DFT results

Within PET-MAD-S 1.6 (machine-learned potential), B12PbSn (P4/mmm) is found to have an elastic modulus C44 of 45.43 GPa, a Poisson's ratio (Voigt–Reuss–Hill average) of 0.284, a vL (polycrystal) of 7.142 km/s, an isotropic aggregate VS of 3.925 km/s and a θD^el of 597.6 K.
Within DFT (PBEsol), Al2NP (P-4m2) is found to have an elastic modulus C44 of 80.26 GPa.
Ca2Bi (I4/mmm) was studied in DFT (PBE) (remark: doubtful), where its elastic modulus C44 equals 21.17 GPa, its Poisson's ratio (Voigt–Reuss–Hill average) equals 0.205, its vL (polycrystal) equals 3.609 km/s, its isotropic aggregate VS equals 2.198 km/s and its θD^el equals 224.0 K.
Within MACE-MPA-0 (machine-learned potential), MgZr4O8 (R-3m) is found to have an elastic modulus C44 of 27.76 GPa, a Poisson's ratio (Voigt–Reuss–Hill average) of 0.321, a vL (polycrystal) of 5.848 km/s, an isotropic aggregate VS of 3.001 km/s and a θD^el of 414.5 K.
Within DFT-LDA, Pb2SSe (R-3m) is found to have an elastic modulus C44 of 55.11 GPa, a Poisson's ratio (Voigt–Reuss–Hill average) of 0.272, a vL (polycrystal) of 3.615 km/s, an isotropic aggregate VS of 2.024 km/s and a θD^el of 225.3 K.
Within Stillinger-Weber (force field), Zn2CdHgTe4 (P-42m) is found to have an elastic modulus C44 of 19.76 GPa.
CoCuAl2 (R3m) was studied in EAM (force field) (remark: doubtful: it relaxed to a cell whose proportions differ from the given one's by over 8%), where its elastic modulus C44 equals 34.29 GPa, its Poisson's ratio (Voigt–Reuss–Hill average) equals 0.325, its vL (polycrystal) equals 5.069 km/s, its isotropic aggregate VS equals 2.579 km/s and its θD^el equals 357.0 K.
Mn5S4Se (R3m) was studied in MACE-MPA-0 (machine-learned potential), where its elastic modulus C44 equals 7.98 GPa, its Poisson's ratio (Voigt–Reuss–Hill average) equals 0.365, its vL (polycrystal) equals 3.576 km/s, its isotropic aggregate VS equals 1.648 km/s and its θD^el equals 192.8 K.
zinc-blende CuCl (F-43m) was studied in GFN1-xTB (tight binding), where its elastic modulus C44 equals 18.20 GPa, its Poisson's ratio (Voigt–Reuss–Hill average) equals 0.401, its vL (polycrystal) equals 4.412 km/s, its isotropic aggregate VS equals 1.794 km/s and its θD^el equals 219.5 K. Experiment gives it a C44 of 14.5 GPa (cubic), a Poisson's ratio of 0.396 (zincblende, Hill average from single-crystal stiffnesses, ultrasonic pulse), a longitudinal speed of sound of 3.512 km/s (zincblende, Hill average from single-crystal stiffnesses, ultrasonic pulse), a transverse speed of sound of 1.456 km/s (zincblende, Hill average from single-crystal stiffnesses, ultrasonic pulse) and a Debye temperature of 240 K (sphalerite, 300 K).
Nb2TaCN2 (I4mm) was studied in SevenNet-l3i5 (machine-learned potential), where its elastic modulus C44 equals 68.28 GPa, its Poisson's ratio (Voigt–Reuss–Hill average) equals 0.329, its vL (polycrystal) equals 6.451 km/s, its isotropic aggregate VS equals 3.260 km/s and its θD^el equals 487.0 K.
LiMgPtSn (F-43m) was studied in r2SCAN meta-GGA, where its elastic modulus C44 equals 75.98 GPa, its Poisson's ratio (Voigt–Reuss–Hill average) equals 0.295, its vL (polycrystal) equals 4.292 km/s, its isotropic aggregate VS equals 2.314 km/s and its θD^el equals 300.4 K.
Ti2NbC2N (I4mm) was studied in PET-OMat-S (machine-learned potential), where its elastic modulus C44 equals 142.7 GPa.